Calculated properties

When an O atom (bonded to 1 In, 1 Ga and 1 Zn; 2.75 Å from the defect) at an O vacancy holding two H (charge 0; as two H on metals; the missing O was bonded to 1 Ga and 2 Zn; nearest metals Zn at 1.7 Å, Ga at 2.2 Å, Zn at 2.6 Å, Zn at 3.3 Å and Ga at 3.7 Å) in amorphous InGaZnO₄ with a low mass density of 5.53 g cm⁻³ is calculated with HSE06 on r²SCAN geometries (remark: such values missed their lab check; a learned potential made the glass; includes a lasting rearrangement of the glass), the quadrupole coupling C_Q of ¹⁷O is 4.32 MHz.